Simulation summary

Calculations on WC-type niobium mononitride in P-6m2, no. 187 (+2% (0001) biaxial strain, out-of-plane dimension fixed) with LDA+SOC yield a density of states within about 0.2 eV of the Fermi level of 0.134 states/eV per atom.
Calculations on Zr<sub>2</sub>CSi in Pmmn, no. 59 with SCAN yield a density of states within about 0.2 eV of the Fermi level of 0.229 states/eV per atom.